First-principles data

compound & system & theory & remark & result \\
\hline
O vacancy near the amorphous HfO₂/amorphous In₃GaZn₂O₈ interface & 0.1 Å into the amorphous HfO2 from interface 1, total charge +2, reaction: H in the O vacancy + H on a nearby anion → the vacancy + H2 & HSE06 & one path at one site in one model; the products have a lower arrangement; not checked against measurements & backward barrier 0.24 eV; energy of the final state relative to the initial state 0.33 eV \\
model 2 of the a-SiO₂/a-InGaZnO₄ interface with a nearby oxygen vacancy & 0.5 Å into the amorphous SiO2 from interface 2, total charge +1, reaction: H in the O vacancy → the vacancy + H on a nearby anion & HISS & one path at one site in one model; the products have a lower arrangement; the end differs between HSE06 and r2SCAN; not checked against measurements & backward barrier 0.87 eV; energy of the final state relative to the initial state 2.16 eV \\
dangling bond on a silicon atom with two Si and one O nearest neighbors, in the vicinity of the interface of the Si(001)/SiO₂/HfO₂ stack & 0.6 Å into the Si from interface 1, the upper (001) face of Si against SiO2, total charge 0, reaction: Si-H + HCl → Si-Cl + H2 & HISS & one path at one site in one model; the products have a lower arrangement; not checked against measurements & backward barrier 1.94 eV; energy of the final state relative to the initial state 0.74 eV \\
oxygen vacancy (V_O) in the vicinity of the Si₄O₅N₂/Si(001) interface & 0.3 Å into the amorphous Si4O5N2 from interface 1, total charge 0, reaction: Si-Si + H2O → Si-OH + H-Si & HISS & one path at one site in one model; an end point may not be fully relaxed; more than one step, with one saddle converged; the path dips below its end; not checked against measurements & backward barrier 1.09 eV \\
Si(100)-(2×1):H with one H on each dimer atom & etch step (*Ge)2(*GeH)SiF + HF(g) + H2O(g) → (*Ge)(*GeH)SiF2 + *GeH + H2O(g) (HF breaking the Si-Ge back bond, with H2O as the proton's relay; Ge in place of three of the site's Si neighbours), lateral cell area of 1.18 nm² & RPBE//r2SCAN+rVV10 & r2SCAN+rVV10 missed its lab check on barriers; a higher saddle may lie on the way; the saddle covers only a later part of the step; the saddle covers only part of the step & reverse barrier height referenced to the adsorbed products 1.24 eV \\
H-covered GaN(0001), with one In atom in the nearest like top site that isn't bonded to the site & reaction H* + H* → H2(g) (recombinative desorption) at two neighbouring top atoms (Ga-H and Ga-H), 0.75 ML H coverage, 1.05 nm² surface cell & rev-vdW-DF2//r2SCAN+rVV10 & r2SCAN+rVV10 missed its lab check on barriers; a state may be no true minimum & E_b,rev referenced to the adsorbed products 0.31 eV \\
Si dangling bond back-bonded to three O atoms near the Si(001)/SiO₂ interface, model 3 & 3.6 Å into the amorphous SiO2 from interface 2, total charge 0, reaction: Si• + NH3 → Si-NH2 + H & HSE06 & one path at one site in one model; the bonds that change differ from those named; the products have a lower arrangement; not checked against measurements & backward barrier 0.41 eV \\
(101) surface of α-cristobalite SiO₂ with a single-silanol density of 4.9 nm⁻² & etch step (*O)3Si(OCH3) + HF(g) + H2O(g) → (*O)2SiF(OCH3) + *OH + H2O(g) (HF breaking the Si-O back bond, with H2O as the proton's relay), periodic slab with a lateral area of 1.63 nm² & RPBE//r2SCAN+rVV10 & r2SCAN+rVV10 missed its lab check on barriers; the product is barely a minimum & reverse activation barrier with respect to the adsorbed final state -0.09 eV \\
Si_2O≡Si dangling bond near the Si(001)/Al₂O₃ interface & 0.6 Å into the Si from interface 2, the lower (001) face of Si against Al2O3, total charge +1, reaction: Si-H + H on an anion → bare Si + H2 & HISS & one path at one site in one model; the same calculation in HSE06 missed its lab check & backward barrier 0.28 eV \\
uncovered MgO (100) crystal face & etch step *OH + *OH → *O + H2O(g) (H2O forming from OH and a neighbouring OH; once the site has reacted with 2 HBr), periodic slab with a lateral area of 1.41 nm² & r2SCAN+rVV10 & not checked against measurements; a higher saddle may lie on the way; the initial surface may have a lower form; the saddle covers only a later part of the step; the saddle covers only part of the step & reverse activation barrier with respect to the adsorbed final state 0.83 eV \\
a Si dangling bond (backed by three C) near the interface of SiO2 on the polar faces of 4H-SiC & 0.8 Å into the 4H-SiC from interface 1, the Si face, (0001), of 4H-SiC against SiO2, total charge -1, reaction: Si-H + H in a bond of the channel → bare Si + H2 & HSE06 & one path at one site in one model; the bonds that change differ from those named; an end point may not be fully relaxed; more than one step, with one saddle converged; the path dips below its end; this method missed its lab check & backward barrier 1.07 eV \\
fluorinated α-Al2O3(1-102), with 8.2 terminal F and 8.2 bridging F per nm² & etch step *AlF3 + HF(g) → *AlF3-F + H (on 1 O) (HF splitting its H-F bond), 1.22 nm² cell & RPBE//r2SCAN+rVV10 & not checked against measurements; a higher saddle may lie on the way; a lower path may exist; a surface atom is also pulled from its site; other bonds change too; the product isn't quite the equation's; the saddle covers only a later part of the step; the saddle covers only part of the step; the surface is metastable, as it has a lower form & backward barrier 2.85 eV \\
Si dangling orbital (•Si≡Ge2Si) in the near-interface region of HfO₂/SiO₂ on (001)-oriented Si₀.₇₅Ge₀.₂₅ strained to the Si lattice & 0.6 Å into the Si0.75Ge0.25 from interface 4, the lower (001) face of Si0.75Ge0.25 against SiO2, total charge +1, reaction: Si-H + H in a bond of the channel → bare Si + H2 & HISS & one path at one site in one model; an end point may not be fully relaxed; the path dips below its end; the same calculation in HSE06 missed its lab check & backward barrier 0.23 eV; energy of the final state relative to the initial state 0.65 eV \\
O vacancy near the amorphous Al₂O₃/amorphous InGaZnO₄ interface & 2.0 Å into the amorphous Al2O3 from interface 1, total charge +1, reaction: H in the O vacancy → the vacancy + H on a nearby anion & HISS & one path at one site in one model; the products have a lower arrangement; not checked against measurements & backward barrier 1.08 eV; energy of the final state relative to the initial state 1.49 eV \\
a regular O atom near the interface of amorphous HfO2 on amorphous In2O3 & 1.6 Å into the amorphous In2O3 from interface 2, total charge +1, reaction: O-H → H on another O, sought towards the channel's middle & HSE06 & one path at one site in one model; not checked against measurements & backward barrier 0.57 eV \\
defect-free Al–O bond near the amorphous Al₂O₃/bixbyite In₂O₃(001) heterointerface & 0.4 Å into the amorphous Al2O3 from interface 1, total charge 0, reaction: Al-O + H2O → Al-OH + H-O & HSE06 & one path at one site in one model; the bonds that change differ from those named; an end point may not be fully relaxed; not checked against measurements & backward barrier 0.92 eV \\